## 3C-silicon carbide (F-43m), point defect Ba_Si, defect charge +2, spin moment 4 μB, phonon-electron scattering not included
r2SCAN + T-matrix and Boltzmann transport results
remark: this method missed its lab check on dopants that give free carriers; the defect's scattering is probably a little low; leaves out scattering by the defect's spin or reorientation; may not be converged in the phonon mesh
threshold defect concentration (lowering the lattice thermal conductivity at 300 K by 10%): 2.5e+18 cm⁻³
threshold defect concentration (lowering the lattice thermal conductivity at 300 K by 50%): 4.2e+19 cm⁻³